{"formula": "Si(100)-(2×1):H with one H per dimer atom", "case": "(2,4-dimethylpentadienyl)(ethylcyclopentadienyl)ruthenium adsorbed, simulation cell cross-section 1.18 nm²", "xc": "r²SCAN+rVV10", "remark": "crowded by its periodic images", "d(Ru_ads–H_surf), shortest [Å]": 2.92}
{"formula": "TiN(111) covered by a complete O layer continuing the N sublattice, with H on one third of the O atoms", "case": "bis(ethylcyclopentadienyl)ruthenium adsorbed, simulation cell cross-section 0.93 nm²", "xc": "r²SCAN+rVV10", "remark": "crowded by its periodic images", "d(Ru_ads–H_surf), shortest [Å]": 2.65, "Bader charge of the adsorbate [e]": 0.04}
{"formula": "β-Si3N4(0001) with surface group densities of 6.0 nm⁻² (OH) and 6.0 nm⁻² (NH)", "case": "bis(2,4-dimethylpentadienyl)ruthenium adsorbed, simulation cell cross-section 1.50 nm²", "xc": "r²SCAN+rVV10", "remark": "the slab has a lower form", "d(Ru_ads–H_surf), shortest [Å]": 2.65, "Bader charge of the adsorbate [e]": 0.06}
{"formula": "OH-terminated a-WO3 (4.1 OH/nm²) as a model for tungsten native oxide", "case": "(benzene)(1,3-cyclohexadiene)ruthenium adsorbed, simulation cell cross-section 1.46 nm²", "xc": "r²SCAN+rVV10", "remark": "one patch of a glass that a learned potential made", "d(Ru_ads–H_surf), shortest [Å]": 2.49, "largest relative Ru–C bond length change (elongation) in the adsorbed molecule [%]": 3, "Bader charge of the adsorbate [e]": 0.16}